{"formula": "tetragonal ordered Ge₀.₂₅Si₀.₇₅", "sg": "P-4m2, no. 115", "case": "Br-on-Ge substitution, chemically ordered alloy", "xc": "G0W0@r2SCAN + r2SCAN relaxation energies", "remark": "not converged with the cell's size; not checked against measurements", "(0/+) level relative to the valence band maximum [eV]": 0.78}